Simulation summary

SevenNet-0 (machine-learned potential) gives CsLiTeCl6 [P312, trigonal] a bulk modulus of 15 GPa.

DFT-PBEsol predicts that MnFe3Co [Cm, monoclinic] has a bulk modulus of 214 GPa.

DFT-PBEsol predicts that Hf4GePN2 [P-6m2, hexagonal] has a bulk modulus of 193 GPa.

DFT-PBEsol gives Ba6Pd2Zn [P-31m, trigonal] a bulk modulus of 17 GPa.

DFT-PBEsol predicts that Rb3K2LiBi2 [R-3m, rhombohedral] has a bulk modulus of 12 GPa.

DFT-PBEsol gives NbCo4Ag [F-43m, cubic] a bulk modulus of 214 GPa.

PBE0 gives CaAlSiO4F [C2/c] a bulk modulus of 137 GPa.

DFT-PBEsol predicts that MgCuSb [P63mc, hexagonal] has a bulk modulus of 73 GPa.